{"formula": "Zr2HfScN", "sg": "P2/m", "case": "point defect Bi_Sc, substitution level 1/6", "xc": "mBEEF", "density of states within about 0.4 eV of the Fermi energy [states/eV per atom]": 0.857}
{"formula": "AuPd3Ca2Si4", "sg": "P-4m2", "xc": "vdW-DF3-opt1", "density of states within about 0.4 eV of the Fermi energy [states/eV per atom]": 0.472}
{"formula": "TcNa2I6", "sg": "R-3", "case": "point defect Br_I, substitution level 1/24", "xc": "optB88-vdW", "density of states within about 0.4 eV of the Fermi energy [states/eV per atom]": 0.832}
{"formula": "SnTi2Mg", "sg": "P4/mmm", "xc": "LDA", "density of states within about 0.4 eV of the Fermi energy [states/eV per atom]": 1.032}
{"formula": "TiAl3-type InPd3", "sg": "I4/mmm", "case": "point defect Lu_Pd (site 1 of 2), Lu doping level: 16.7%", "xc": "SCAN", "density of states within about 0.4 eV of the Fermi energy [states/eV per atom]": 0.399}
{"formula": "Sn7Ir5", "sg": "I4mm", "case": "point defect In_Sn (site 1 of 3), substitution level 1/21", "xc": "LDA", "density of states within about 0.4 eV of the Fermi energy [states/eV per atom]": 0.404}
{"formula": "AuIrRu2Mg4", "sg": "C2/m", "xc": "HSE06", "remark": "doubtful: the average over energy may be far from the value at the Fermi level itself, and can even change the other way", "density of states within about 0.4 eV of the Fermi energy [states/eV per atom]": 0.442}
{"formula": "MoSi7C8", "sg": "I-4m2", "case": "point defect Bi_Si (site 2 of 2), substitution level 1/14", "xc": "HISS", "density of states within about 0.4 eV of the Fermi energy [states/eV per atom]": 0.113, "spin polarization near EF [%]": 26.84, "total spin moment per cell [μB]": 4.338, "maximum atom-resolved spin moment [μB]": 1.254}